DFT results

We ran PBEsol on HSE06 geometries on the N–Al complex (N<sub>i</sub>–Al<sub>Ga</sub>) in GaN (gallium(III) nitride) (charge +1, spin 1, about Cs symmetry, nucleus: Ga with 4 N at 1.90 to 1.96 Å, 1.96 Å from the atom with the most spin, mean of 2 alike) and found that its ⁶⁹Ga nuclear quadrupole coupling eQV_zz/h is 44.9 MHz and its ∫(ρ↑ − ρ↓) dV over the atom's Voronoi cell is 0.036 electrons.